DFT-HSE06 run on (V_N + H) near the interface of polar-oriented GaN with overlying SiO2, depth 3.9 Å in the GaN, Ga-polar (0001) face against SiO2, interface 1 (remark: one site in one model; shallow levels aren't counted; the passivant doesn't stay bonded at the defect) finished: equilibrium charge state with E_F = E_VBM of GaN = 2 e, thermodynamically stable charge state at E_F = E_CBM in GaN = 0.00 e
TASK run on N_O near the Al2O3/GaN(0001) interface, 4.6 Å deep in a-Al2O3 on N-face GaN (000-1), interface 2, 3 Al neighbours (remark: one site in one model; shallow levels aren't counted) finished: equilibrium charge state with E_F = E_VBM of GaN = 1 e, thermodynamically stable charge state at E_F = E_CBM in GaN = -1 e
HISS run on twofold-coordinated N with a dangling bond (bonded to two Si) near Si3N4/GaN interfaces on polar GaN faces, interface 1, GaN (0001) (Ga face)/amorphous Si3N4, d = 5.3 Å into the Si3N4 (remark: one site in one model; shallow levels aren't counted) finished: equilibrium charge state with E_F = E_VBM of GaN = 1 e, thermodynamically stable charge state at E_F = E_CBM in GaN = -1 e